Simulation summary

solid Zn4(C4H10NO)3(OMe)(Me)4 (C4H10NO has SMILES CCN([O-])CC), molecular crystal, space group R3, 1 formula unit per primitive cell | r2SCAN-D4//rev-vdW-DF2 (remark: the same calculation in rev-vdW-DF2 missed its lab check on differences between like compounds) | vibrationless sublimation energy Δ_subE at 0 K: 128.3 kJ/mol | latent heat of sublimation at 298 K: 125.0 kJ/mol | change in D4 dispersion energy on sublimation (static, gas minus crystal): 90.0 kJ/mol
the sublimation 1/2 In2(C6H14NO)2(Me)4(s) → InC8H20NO(g) (C6H14NO has SMILES CNCC(C)(C)C[O-]), molecular crystal, space group P21/c, 2 formula units per primitive cell, hypothetical packing copied from the Al analogue | r2SCAN-D4//rev-vdW-DF2 (remark: the same calculation in rev-vdW-DF2 missed its lab check on differences between like compounds) | vibrationless sublimation energy Δ_subE at 0 K: 135.3 kJ/mol | ΔH_sub(298 K) estimated as ΔE_static − 2RT: 130.4 kJ/mol
solid C10H30O3Si7 (SMILES C[Si]12O[Si]3(C)[Si](C)(C)[Si](C)(O1)[Si](C)(C)[Si](C)(O2)[Si]3(C)C), molecular solid crystallizing in C2/m, primitive cell containing 2 formula units | rev-vdW-DF2 (remark: this method missed its lab check on differences between like compounds; this functional's sublimation energies depend on the pseudopotentials) | vibrationless sublimation energy Δ_subE at 0 K: 116.3 kJ/mol | ΔH_sub(298 K) estimated as ΔE_static − 2RT: 111.4 kJ/mol | intermolecular cohesive energy (molecules fixed in their crystal conformation): 121.8 kJ/mol | energy of the gas-phase optimised molecule relative to the isolated molecule in its crystal conformation: -5.5 kJ/mol
solid C2H4Cl6Si2 (SMILES Cl[Si](Cl)(Cl)CC[Si](Cl)(Cl)Cl), molecular solid crystallizing in P21/c, primitive cell containing 2 formula units | PBE0-D4//rev-vdW-DF2 (remark: the same calculation in rev-vdW-DF2 missed its lab check on differences between like compounds) | vibrationless sublimation energy Δ_subE at 0 K: 88.3 kJ/mol | latent heat of sublimation at 298 K: 83.9 kJ/mol | change in D4 dispersion energy on sublimation (static, gas minus crystal): 101.7 kJ/mol